First-principles data

- As1 Cr2(0 0 1) surface (No. 129), 12.4-Å-thick slab: PBEsol surface energy γ 1.16 J/m²
- Bi1 In1 Se2(112̄0) surface (No. 160), 4.2-Å-thick slab: PET-OMat-S (machine-learned potential) surface energy γ 0.19 J/m²
- V5RhPt4 (P4/mmm), (110) surface, 7.6 Å film: HSE06 (remark: doubtful: it includes the strain energy of another functional's geometry) surface energy γ 2.90 J/m²
- Bi1 O3 Y1(0001) surface (No. 148), 4.9-Å-thick slab: PBEsol surface energy γ 1.43 J/m²